Calculated properties

[HISS] baddeleyite-type hafnium dioxide, nearest-neighbor H_i–N_O pair, O sublattice position coordinated by 3 Hf atoms, mean separation 2.08 Å, total spin magnetization 0 μB (charge state +2), 1 μB (charge state +1) (remark: a lower electronic state was found; one charge is never the lowest (negative U); the host also self-traps holes; such values missed their lab check): vertical photoionization energy (hole release from charge +2) = 6.41 eV